First-principles data

CH₃CH₂I* → CH₂CH₂I* + H* on Cp-precovered Ru(0001) (1.9 Cp/nm²) (in-plane cell area 1.59 nm²) was studied in harmonic transition-state theory on optB88-vdW//rev-vdW-DF2 (remark: the same calculation in rev-vdW-DF2 missed its lab check on clean surfaces' barriers; the saddle is mainly another motion than the bond's breaking; may be too fast, as any rise to the separated fragments isn't counted; a reactant or product has no intact minimum; further bonds break past the saddle), where its log₁₀ of the forward rate constant k_f (s⁻¹) at 200 °C equals 12.2, its log₁₀ of the forward rate constant k_f (s⁻¹) at 300 °C equals 12.4 and its log₁₀ of the forward rate constant k_f (s⁻¹) at 400 °C equals 12.5.
CHCCHO* + O* -> CHCCO* + OH* on Rh (100) was studied in harmonic transition-state theory on RPBE//rev-vdW-DF2, where its base-10 logarithm of the per-site forward rate constant in s⁻¹ at 200 °C and unit coverages equals 6.1, its base-10 logarithm of the per-site forward rate constant in s⁻¹ at 300 °C and unit coverages equals 7.4, its base-10 logarithm of the per-site forward rate constant in s⁻¹ at 400 °C and unit coverages equals 8.4 and its log10 of the reverse rate constant in s⁻¹ at 300 °C, per site at unit coverages equals 2.8.
Within harmonic transition-state theory on optB88-vdW//rev-vdW-DF2, the reaction Ni(acac)* → Ni* + acac* on Al-terminated NiAl(100) (acac: acetylacetonate) (remark: the same calculation in rev-vdW-DF2 missed its lab check on barriers; the saddle is mainly another motion than the bond's breaking) is found to have a log₁₀ of the forward rate constant k_f (s⁻¹) at 200 °C of 10.2, a log₁₀ of the forward rate constant k_f (s⁻¹) at 300 °C of 10.7, a log₁₀ of the forward rate constant k_f (s⁻¹) at 400 °C of 11.0 and a log10 of the reverse rate constant in s⁻¹ at 300 °C, per site at unit coverages of 6.7.
Within harmonic transition-state theory on r2SCAN+rVV10//rev-vdW-DF2, Cl elimination from adsorbed RhCl(CO)₂ to adsorbed Rh(CO)₂ on Si-terminated RhSi(011) (MnP-type, lattice axes b < a < c) carrying 20.2 Rh/nm² (in-plane cell area 1.58 nm²) (remark: the same calculation in rev-vdW-DF2 missed its lab check on clean surfaces' barriers; the surface itself rearranges; an adsorbed state may be short-lived; it may split as it lands; may be too fast, as any rise to the separated fragments isn't counted) is found to have a log₁₀ of the forward rate constant k_f (s⁻¹) at 200 °C of 11.8, a log₁₀ of the forward rate constant k_f (s⁻¹) at 300 °C of 11.8 and a log₁₀ of the forward rate constant k_f (s⁻¹) at 400 °C of 11.8.
the reaction CuCl* + Si(CH3)3* → Cu* + SiCl(CH3)3* on Cu(111) was studied in harmonic transition-state theory on RPBE//rev-vdW-DF2 (remark: the path's real top is probably higher; only an estimate, as no saddle converged), where its base-10 logarithm of the per-site forward rate constant in s⁻¹ at 200 °C and unit coverages equals -9.2, its base-10 logarithm of the per-site forward rate constant in s⁻¹ at 300 °C and unit coverages equals -5.5, its base-10 logarithm of the per-site forward rate constant in s⁻¹ at 400 °C and unit coverages equals -2.9 and its log10 of the reverse rate constant in s⁻¹ at 300 °C, per site at unit coverages equals -8.0.
Within harmonic transition-state theory on rev-vdW-DF2, the reaction Al(CH3CH(CH2)CH3)(Cp)* → Al(Cp)* + CH3CH(CH2)CH3* on Al/Cu-terminated θ-CuAl2(101) (remark: this method missed its lab check on barriers) is found to have a log₁₀ of the forward rate constant k_f (s⁻¹) at 200 °C of 5.7, a log₁₀ of the forward rate constant k_f (s⁻¹) at 300 °C of 6.9, a log₁₀ of the forward rate constant k_f (s⁻¹) at 400 °C of 7.7 and a log10 of the reverse rate constant in s⁻¹ at 300 °C, per site at unit coverages of 4.8.
the reaction Si(CH3)2(CHCH2)* → Si(CH3)2* + CH2CH* on Al/Cu-terminated η2-CuAl(001) (axes b < c < a) was studied in harmonic transition-state theory on RPBE//rev-vdW-DF2, where its log₁₀ of the forward rate constant k_f (s⁻¹) at 200 °C equals -1.1, its log₁₀ of the forward rate constant k_f (s⁻¹) at 300 °C equals 1.7, its log₁₀ of the forward rate constant k_f (s⁻¹) at 400 °C equals 3.7 and its log10 of the reverse rate constant in s⁻¹ at 300 °C, per site at unit coverages equals 7.1.
MoI₄* → MoI₃* + I* on Mo(110) already carrying 7.1 × 10¹⁴ CH₃/cm² (in-plane cell area 1.12 nm²) was studied in harmonic transition-state theory on RPBE//rev-vdW-DF2 (remark: the layer rearranges into a higher form than its reference, and a lower one may exist; an adsorbed state may be short-lived; may be too fast, as any rise to the separated fragments isn't counted; the reactant is unbound in this method, so this means little), where its log₁₀ of the forward rate constant k_f (s⁻¹) at 200 °C equals 6.5, its log₁₀ of the forward rate constant k_f (s⁻¹) at 300 °C equals 7.5 and its log₁₀ of the forward rate constant k_f (s⁻¹) at 400 °C equals 8.3.
ZrF₄* ⟶ ZrF₃* + F* on the Si-terminated ZrSi₂(021) surface (c < a < b) was studied in harmonic transition-state theory on r2SCAN+rVV10//rev-vdW-DF2 (remark: the same calculation in rev-vdW-DF2 missed its lab check on barriers; an earlier saddle may be higher; only an estimate, as no saddle converged), where its log₁₀ of the forward rate constant k_f (s⁻¹) at 200 °C equals 8.5, its log₁₀ of the forward rate constant k_f (s⁻¹) at 300 °C equals 9.5, its log₁₀ of the forward rate constant k_f (s⁻¹) at 400 °C equals 10.2, its log10 of the reverse rate constant in s⁻¹ at 300 °C, per site at unit coverages equals 7.1 and its log10 of the reaction probability per incident gas molecule at 300 °C equals 0.0.
the reaction NiO(tmeda)* → Ni(tmeda)* + O* on Ni(111) (tmeda: tetramethylethylenediamine) was studied in harmonic transition-state theory on RPBE//rev-vdW-DF2 (remark: the saddle has no imaginary mode on a rigid slab), where its log₁₀ of the forward rate constant k_f (s⁻¹) at 200 °C equals 12.6, its log₁₀ of the forward rate constant k_f (s⁻¹) at 300 °C equals 12.7, its log₁₀ of the forward rate constant k_f (s⁻¹) at 400 °C equals 12.7 and its log10 of the reverse rate constant in s⁻¹ at 300 °C, per site at unit coverages equals 11.4.
Within harmonic transition-state theory on RPBE//rev-vdW-DF2, SiBr₂I₂(ads) → SiBrI₂(ads) + Br(ads) on HfSi(210) (Si termination, b < c < a setting) (remark: an adsorbate has partly split; it probably has a faster way to split) is found to have a log₁₀ of the forward rate constant k_f (s⁻¹) at 200 °C of 10.0, a log₁₀ of the forward rate constant k_f (s⁻¹) at 300 °C of 10.4 and a log₁₀ of the forward rate constant k_f (s⁻¹) at 400 °C of 10.7.
Within harmonic transition-state theory on RPBE//rev-vdW-DF2, the reaction SiIOCH(CH3)2* → CH3CH(CH3)O* + SiI* on Si/Ti-terminated Ti5Si3(0001) (remark: the program warned about an electronic state; the barrier may be too low, as DFT didn't follow the whole path) is found to have a log₁₀ of the forward rate constant k_f (s⁻¹) at 200 °C of 8.4, a log₁₀ of the forward rate constant k_f (s⁻¹) at 300 °C of 9.2, a log₁₀ of the forward rate constant k_f (s⁻¹) at 400 °C of 9.8 and a log10 of the reverse rate constant in s⁻¹ at 300 °C, per site at unit coverages of 4.9.
the elementary step BF₂* + * → BF* + F* on Ir(100) was studied in harmonic transition-state theory on optB88-vdW//rev-vdW-DF2 (remark: the same calculation in rev-vdW-DF2 missed its lab check on barriers), where its log₁₀ of the forward rate constant k_f (s⁻¹) at 200 °C equals 3.6, its log₁₀ of the forward rate constant k_f (s⁻¹) at 300 °C equals 5.0, its log₁₀ of the forward rate constant k_f (s⁻¹) at 400 °C equals 6.1 and its log10 of the reverse rate constant in s⁻¹ at 300 °C, per site at unit coverages equals 8.2.
Within harmonic transition-state theory on rev-vdW-DF2, the reaction Ti(NH3)CpCl* → Ti(NH2)CpCl* + H* on N/Ti-terminated TiN(100) (remark: this method missed its lab check on barriers) is found to have a log₁₀ of the forward rate constant k_f (s⁻¹) at 200 °C of 9.5, a log₁₀ of the forward rate constant k_f (s⁻¹) at 300 °C of 10.0, a log₁₀ of the forward rate constant k_f (s⁻¹) at 400 °C of 10.4 and a log10 of the reverse rate constant in s⁻¹ at 300 °C, per site at unit coverages of 3.5.
the surface reaction N₂H₄* + CH₃O* ⟶ CH₃OH* + NH₂NH* on the Hf/N-terminated HfN(100) slab was studied in harmonic transition-state theory on r2SCAN+rVV10//rev-vdW-DF2 (remark: the same calculation in rev-vdW-DF2 missed its lab check on barriers; a lower minimum lies just before the saddle), where its base-10 logarithm of the per-site forward rate constant in s⁻¹ at 200 °C and unit coverages equals 5.0, its base-10 logarithm of the per-site forward rate constant in s⁻¹ at 300 °C and unit coverages equals 6.3 and its base-10 logarithm of the per-site forward rate constant in s⁻¹ at 400 °C and unit coverages equals 7.2.
the reaction SiH3CH3* → SiH2CH3* + H* on Ni/Si-terminated NiSi(111) precovered with 6.9 Cl per nm² (1.16 nm² cell) was studied in harmonic transition-state theory on rev-vdW-DF2 (remark: this method missed its lab check on clean surfaces' barriers; the saddle has no imaginary mode on a rigid slab; the surface itself rearranges), where its log₁₀ of the forward rate constant k_f (s⁻¹) at 200 °C equals 8.8, its log₁₀ of the forward rate constant k_f (s⁻¹) at 300 °C equals 9.3 and its log₁₀ of the forward rate constant k_f (s⁻¹) at 400 °C equals 9.7.